Calculated properties

[r2SCAN+rVV10] monoclinic BiSc2Se5 (C2/m): mean atomic volume = 27.5 A^3/atom
[r2SCAN+U] rhombohedral Fe2GaIrO6 (R3): mean atomic volume = 10.2 A^3/atom
[r2SCAN+rVV10] monoclinic Y2IrSe5 (C2): density = 7.15 g/cm³, ΔE vs. competing phases = 231 meV/atom, cohesive energy per atom = 5.02 eV per atom, electronic density of states at the Fermi level N(E_F) = 0.18 per eV per atom
[r2SCAN+U] monoclinic Cu3NiO6 (C2/m): largest local moment = 1.16 Bohr magnetons, saturation magnetisation μ_0M_s = 0.11 T, magnitude of the spin polarisation P at the Fermi energy = 88 %, energy gain of the FM state over the most stable alternative spin configuration = 8 meV per magnetic atom
[DFT (r2SCAN)] HfBeSi (P63/mmc): computed band gap = 0.00 eV
[AFQMC on cohesion (with the RPA's size correction)] orthorhombic GeS (Pnma): AFQMC atomization energy per atom = 3.78 eV per atom, relative correlation contribution to the cohesive energy = 54 %; vs measured: cohesive energy = 715 kJ/mol (heats of formation)
[DFT (r2SCAN)] tetragonal ScMgNi5 (P4/nmm) (remark: the magnetic order is undecided): largest local moment = 0.37 Bohr magnetons, saturation magnetisation μ_0M_s = 0.00 T, magnitude of the spin polarisation P at the Fermi energy = 0.00 %, energy gain of the FM state over the most stable alternative spin configuration = -2 meV per magnetic atom
[r2SCAN+rVV10] orthorhombic NaZnBi (Pnma): net magnetic moment μ = 0.00 μ_B/atom